{"compound": "4H-SiC", "system": "(V(Si)–Sn(Si)) defect complex, in the lowest-energy configuration along its migration path", "method": "r2SCAN", "remark": "a rival form or path lies close; not checked against measurements", "relaxation volume in charge state 0 [Å^3]": -0.7}
{"compound": "bare Ru(0001)", "system": "Hf(NO3)4 adsorbed on a full inhibitor layer of acetic acid (bound by AcOH → C2H3O2* + ½ H2; 7.6 per nm²), less one molecule per cell,, 1.57 nm² cell", "method": "optB88-vdW//r²SCAN+rVV10", "remark": "not checked against measurements; the adsorbed precursor has a lower state, perhaps behind a barrier; the adsorbed precursor is ionized, so this holds only at about one per cell", "energy of molecular adsorption, with negative values meaning bound [eV]": -1.02}
{"compound": "bare Cu(100)", "system": "ordered monolayer of the thiol C11H24S (R-SH → RS* + ½ H2, R = undecyl), 5.26 molecules per nm², 2 per cell", "method": "BEEF-vdW on rev-vdW-DF2 geometries", "remark": "not checked against measurements", "substrate work function before coating [eV]": 4.73}
{"compound": "gaseous SiEt(NMe2)2", "system": "name: bis(dimethylamido)(ethyl)silicon", "method": "ωB97X-D3(BJ)", "zero-point vibrational energy [eV]": 6.337}
{"compound": "diamond cubic Si", "space_group": "Fd-3m", "system": "(Cᵢ–Sn(Si)) defect complex, charge +1, spin 1/2, about Cs symmetry, nucleus: Si with 1 C at 1.83 Å, 3 Si at 2.33 to 2.65 Å and 1 Sn at 2.70 Å, 1.83 Å from the atom with the most spin", "method": "HSE06", "remark": "sensitive to the k-mesh; rough, as it's sensitive to the k-mesh; the isotropic part lacks core polarization", "A_iso(²⁹Si) [MHz]": 39.1, "silicon-29 dipolar hyperfine coupling constant (A∥ − A_iso)/2 [MHz]": -0.89}
{"compound": "Hf2Al", "space_group": "I4/mcm", "method": "optB88-vdW//rev-vdW-DF2", "formation energy from the elements [eV per atom]": -0.26}
{"compound": "Y₂Rh₃Ge", "space_group": "R-3m", "method": "r²SCAN + SOC", "remark": "not checked against measurements", "Fermi surface area (both spin channels included) [Å⁻²]": 22.5, "⟨v_F⟩ [×10⁵ m/s]": 5.17, "Fermi-level DOS per atom [states/(eV atom)]": 0.531}
{"compound": "hydroxylated m-HfO₂(-111) with terminal and bridging OH coverages of 2.3 and 2.3 nm⁻²", "system": "C atom (bonded to 3 H and C; one of 6 alike) of intact adsorbed SiH2(NHtBu)2, 0.76 nm⁻² coverage", "method": "r²SCAN on r²SCAN+rVV10 geometries", "atoms-in-molecules (AIM) charge on C in the ground state [e]": 0.01, "net Bader charge of the core-ionized carbon atom, core-hole charge included [e]": -1.08, "ΔN_Bader of the adsorbate (core-hole state minus ground state, overestimates charge transfer)": 0.12, "range of initial-state C 1s core-level shifts among like atoms (max − min) [eV]": 0.31}
{"compound": "formation of neutral [Ce(HO₂)₂(OH)(H₂O)₃] plus H₂O and H⁺ from the [Ce(HO₂)₂(H₂O)₅]⁺ cation in water", "system": "ligand, in any protonation state: peroxide", "method": "r²SCAN-D4/SMD//B3LYP-D4 with 12 explicit outer waters", "remark": "the same calculation in ωB97M-V/SMD missed its lab check; the method's mean absolute error on like measurements is 2.6 log units; Ce's f orbital was held fixed, which can move it by several kJ/mol", "pKa (25 °C)": 10.3}
{"compound": "(Zn, Ti)-codoped w-AlN with Zn on 8.33% and Ti on 8.33% of cation sites", "system": "(0001) thin film under -3% biaxial strain, one quasirandom Al₄₀Zn₄Ti₄N₄₈ supercell", "method": "r2SCAN", "remark": "the same calculation in HSE06 missed its lab check", "calculated band gap E_g (counting any defect levels) [eV]": 2.01}
{"compound": "O_i defect in amorphous In-Ga-Zn oxide, cation ratio In:Ga:Zn = 1:3:2", "system": "site geometry at q = 0: peroxide, O(1)–Ga 1.96 Å, O(1)–Zn 2.13 Å, O(2)–Ga 1.94, 2.19 Å", "method": "HISS", "remark": "a learned potential made the glass; not checked against measurements, and a related check on crystals missed; one site in one model", "transition level ε(0/2−) measured down from the CBM [eV]": 1.48, "transition level ε(0/2−) measured from the VBM [eV]": 2.20}
{"compound": "HfCp(NMe2)3 adsorbed on bare Ti(0001)", "system": "molecular adsorbate, areal density 0.84 nm⁻²", "method": "rev-vdW-DF2", "remark": "the same calculation in r2SCAN+rVV10 missed its lab check; the program warned about an electronic state; at best metastable, as a reacted form is lower in r2SCAN+rVV10", "E_slab+ads − E_slab − E_ads,free [eV]": -3.33}